Calculations on yttrium platinum antimonide (space group F-43m, #216) with r2SCAN yield a decomposition energy for release of solid Sb of 1.37 eV per Sb atom and a first-step mass loss due to Sb release of 30.0 %.

With r2SCAN+rVV10, we obtain for CaGa2As2 (space group R-3m, #166) a volume per atom of 22.6 Å3/atom.

Calculations on Sr4N2IBr (space group R-3m) with r2SCAN+rVV10 yield a crystallographic density D_x of 4.79 g/cm³, a formation energy with respect to competing phases of 1 meV/atom and a crystal binding energy relative to isolated atoms of 3.99 eV/atom.

With LDA against the same mixture, we obtain for Cs2ThBr6 (space group Fm-3m, #225) (compare: mixture) a ΔE_LDA vs. competing-phase mixture of -39 meV/atom.